AM05 gives La2PdPtSi2 (space group Pc) (remark: doubtful: it includes the strain energy of another functional's geometry) a mixing energy relative to LaPdSi and LaPtSi in the I41md structure of -2.421 meV/atom.